Simulation summary

optB86b-vdW run on URhGa [P-62m], gallium-site lead, doped with 16.7% lead finished: density of states within about 0.4 eV of the Fermi level = 1.697 states/eV per atom, spin polarisation near the Fermi level = 56.00 %, net spin moment of the cell = 10.06 μB, largest spin moment on one atom = 1.680 μB
r2SCAN run on Ti₅MoC₄Si₂ [P3m1], silicon-site germanium (next to 3 Mo and 3 Ti), 1 of 8 replaced finished: density of states within about 0.4 eV of the Fermi level = 0.305 states/eV per atom
OFR2 run on Y₃Ni₂Zn [P4/mmm] finished: density of states within about 0.4 eV of the Fermi level = 0.684 states/eV per atom
r2SCAN+rVV10 run on MgCo₆SbAs₃ [P-6m2], neutral cobalt monovacancy (4-fold site), 33-atom supercell finished: density of states within about 0.4 eV of the Fermi level = 0.535 states/eV per atom, spin polarisation near the Fermi level = -3.74 %, net spin moment of the cell = 12.25 μB, largest spin moment on one atom = 1.252 μB